DFT results

lithium indium telluride [P3m1, No. 156] by derived from perturbation theory for the dielectric response (r2SCAN) → largest principal refractive index 3.10, mean Born dynamical charge on In 3.51 e
CdI2-type hafnium disulfide by derived from perturbation theory for the dielectric response (r2SCAN) → largest principal refractive index 2.97, largest principal value of Z*(Hf) 6.50 e
Pd3P2S8 [P-3m1] by derived from perturbation theory for the dielectric response (r2SCAN) → largest principal refractive index 2.57, mean Born dynamical charge on Pd 0.15 e
HfCs3Te3I [P6_3, No. 173] by derived from perturbation theory for the dielectric response (r2SCAN) → largest principal refractive index 3.13, largest principal value of Z*(Hf) 5.65 e
α-SnS [Pnma] by derived from perturbation theory for the dielectric response (r2SCAN) → largest principal refractive index 3.66, mean Born dynamical charge on Sn 3.48 e
NiScP [F-43m, No. 216] by derived from perturbation theory for the dielectric response (r2SCAN) → largest principal refractive index 3.89, mean Born dynamical charge on Ni -2.53 e
PtPdP4 [P2_1/c, No. 14] by derived from perturbation theory for the dielectric response (r2SCAN) → largest principal refractive index 4.68, mean Born dynamical charge on Pd -2.77 e
NbAgCl6 [R-3, No. 148] by derived from perturbation theory for the dielectric response (r2SCAN) → largest principal refractive index 2.38, largest principal value of Z*(Nb) 7.07 e
α-ZrNCl [Pmmn] by derived from perturbation theory for the dielectric response (r2SCAN) → largest principal refractive index 2.41, largest principal value of Z*(Zr) 6.27 e
Ni3Rb2Se4 [Fmmm, No. 69] by derived from perturbation theory for the dielectric response (r2SCAN) → largest principal refractive index 2.88, mean Born dynamical charge on Ni 0.02 e
TaOI2 [C2/m] by derived from perturbation theory for the dielectric response (r2SCAN) → largest principal refractive index 2.84, largest principal value of Z*(Ta) 8.99 e
ScLaN2 [R-3m, No. 166] by derived from perturbation theory for the dielectric response (r2SCAN) → largest principal refractive index 3.71, largest principal value of Z*(Sc) 4.19 e
KSbTe2 [R-3m] by derived from perturbation theory for the dielectric response (r2SCAN) → largest principal refractive index 3.85, mean Born dynamical charge on Sb 5.27 e
LiBi2InTe4 [R-3m] by derived from perturbation theory for the dielectric response (r2SCAN) → largest principal refractive index 5.48, mean Born dynamical charge on In 2.49 e
zirconium trisulfide [P2_1/m, No. 11] by derived from perturbation theory for the dielectric response (r2SCAN) → largest principal refractive index 2.88, largest principal value of Z*(Zr) 5.68 e
PdSiSe [P213] by derived from perturbation theory for the dielectric response (r2SCAN) → largest principal refractive index 4.93, mean Born dynamical charge on Pd -2.30 e
LiBiSe2 [Fd-3m] by derived from perturbation theory for the dielectric response (r2SCAN) → largest principal refractive index 3.26, mean Born dynamical charge on Bi 4.77 e
NbLi3OCl5 [Cmmm, No. 65] by derived from perturbation theory for the dielectric response (r2SCAN) → largest principal refractive index 2.06, largest principal value of Z*(Nb) 10.24 e
SnBi2Se4 [C2/m, No. 12] by derived from perturbation theory for the dielectric response (r2SCAN) → largest principal refractive index 4.60, mean Born dynamical charge on Bi 5.97 e
MoO3·H2O [Cmc2_1, No. 36] by derived from perturbation theory for the dielectric response (r2SCAN) → largest principal refractive index 2.34, largest principal value of Z*(Mo) 10.34 e
ScTeCl [Cccm] by derived from perturbation theory for the dielectric response (r2SCAN) → largest principal refractive index 2.95, largest principal value of Z*(Sc) 5.20 e
HfBaSe3 [Pnma, No. 62] by derived from perturbation theory for the dielectric response (r2SCAN) → largest principal refractive index 3.04, largest principal value of Z*(Hf) 7.66 e
Pb3KSbTe5 [R3m, No. 160] by derived from perturbation theory for the dielectric response (r2SCAN) → largest principal refractive index 4.48, mean Born dynamical charge on Sb 6.86 e
Nb2Mo2O11 [C2] by derived from perturbation theory for the dielectric response (r2SCAN) → largest principal refractive index 2.38, largest principal value of Z*(Mo) 9.10 e